First-principles data

Q: What does GW (G₀W₀@r²SCAN) give for InSbS in C2/m?
A: The calculated bandgap energy is 1.65 eV.